{"formula": "Ti3VC2", "sg": "Imma", "xc": "r²SCAN", "formation energy per atom [eV per atom]": -0.7}